Calculated properties

With r2SCAN+rVV10, we obtain for the band of the O-H stretch of weakly hydrogen-bonded OH bonded to Si (one mode per cell) at the reacting site after the step O-H* + Hf(OiPr)4 → O-Hf(OiPr)3* + iPrOH on α-cristobalite SiO2(101) slab bearing 4.9 single silanols (≡Si-OH) per square nanometer of surface (1.6 nm² cell) (remark: such values missed their lab check in r2SCAN+rVV10; the product may have lower forms; rough for a hydrogen-bonded group) an anharmonic wavenumber (Morse estimate) of 3551 cm-1.